Relaxed structures from a DFT study of the reaction Ir(C2H4)* → Ir* + C2H4* on Al/Ir-terminated IrAl(110) precovered with 5.9 AlCl per nm²

They can include metastable forms and reference structures, such as a clean host or a free molecule. Learned potentials proposed many of the starting structures, and made any amorphous part.

A slab (Al38Cl6Ir32), relaxed in rev-vdW-DF2 with the first 32 atoms held:
76
Lattice="10.4141 0 0 -3.4714 9.8185 0 0 0 25" pbc="T T F"
Ir 0.868 1.227 6
Al 3.471 1.227 6
Ir 6.075 1.227 6
Al 8.678 1.227 6
Al 0 3.682 6
Ir 2.603 3.682 6
Al 5.207 3.682 6
Ir 7.81 3.682 6
Ir -0.868 6.136 6
Al 1.736 6.136 6
Ir 4.339 6.136 6
Al 6.943 6.136 6
Al -1.736 8.591 6
Ir 0.868 8.591 6
Al 3.471 8.591 6
Ir 6.075 8.591 6
Al 0 0 8.126
Ir 2.603 0 8.126
Al 5.207 0 8.126
Ir 7.81 0 8.126
Ir -0.868 2.455 8.126
Al 1.736 2.455 8.126
Ir 4.339 2.455 8.126
Al 6.943 2.455 8.126
Al -1.736 4.909 8.126
Ir 0.868 4.909 8.126
Al 3.471 4.909 8.126
Ir 6.075 4.909 8.126
Ir -2.603 7.364 8.126
Al 0 7.364 8.126
Ir 2.603 7.364 8.126
Al 5.207 7.364 8.126
Al 3.476 1.224 10.249
Ir 6.071 1.249 10.223
Al 8.704 1.258 10.249
Al 5.208 3.684 10.235
Al 1.718 6.119 10.247
Ir 4.325 6.136 10.237
Al 6.941 6.143 10.248
Al 3.477 8.6 10.231
Ir 6.119 8.584 10.248
Ir 0.93 1.188 10.276
Al -0.02 3.655 10.253
Ir 2.622 3.651 10.258
Ir 7.76 3.724 10.259
Ir -0.909 6.151 10.275
Al -1.735 8.592 10.28
Ir 0.849 8.589 10.258
Ir -0.865 2.461 12.289
Ir 0.875 4.923 12.346
Al 5.171 7.391 12.281
Al 1.78 9.81 12.282
Ir 4.322 9.786 12.324
Ir 4.392 2.448 12.437
Al 3.446 4.897 12.355
Ir 6.043 4.931 12.448
Al -0.008 7.352 12.373
Ir 2.587 7.356 12.449
Al 10.333 0.065 12.47
Al 7.036 2.402 12.456
Al 1.674 2.506 12.505
Al -1.689 4.846 12.508
Ir 2.62 0.044 12.575
Ir 7.794 7.348 12.561
Al 1.65 6.016 14.315
Al 3.548 8.694 14.325
Al 3.84 1.124 14.442
Al 5.217 3.691 14.398
Al 6.593 6.273 14.442
Al -1.739 8.603 14.439
Cl 5.045 7.605 15.774
Cl 2.031 9.742 15.774
Cl 3.768 2.751 16.093
Cl 6.612 4.652 16.113
Cl 1.662 6.012 16.431
Cl -1.696 8.574 16.559
